{"formula": "K2BaCdAs2", "sg": "Pmc21", "xc": "r2SCAN", "total magnetic moment per atom [Bohr magnetons per atom]": 0.00}
{"formula": "lithium aluminum hexafluoride (Li3AlF6)", "sg": "No. 146", "xc": "BEEF-vdW", "total magnetic moment per atom [Bohr magnetons per atom]": 0.00}
{"formula": "Sc6Ni7Al16", "sg": "Fm-3m", "xc": "r2SCAN", "remark": "the magnetic order is undecided", "total magnetic moment per atom [Bohr magnetons per atom]": 0.00}
{"formula": "NaAlSeS", "sg": "No. 9", "xc": "r2SCAN+rVV10", "total magnetic moment per atom [Bohr magnetons per atom]": 0.00}
{"formula": "Sc2CI2", "sg": "No. 164", "xc": "r2SCAN+rVV10", "total magnetic moment per atom [Bohr magnetons per atom]": 0.00}
{"formula": "CaNi2B2", "sg": "I4/mmm", "xc": "r2SCAN", "total magnetic moment per atom [Bohr magnetons per atom]": 0.08}
{"formula": "selenium(I) chloride (Se2Cl2)", "sg": "No. 13", "xc": "r2SCAN+D4", "total magnetic moment per atom [Bohr magnetons per atom]": 0.00}
{"formula": "MgInF3", "sg": "No. 221", "xc": "r2SCAN", "total magnetic moment per atom [Bohr magnetons per atom]": 0.00}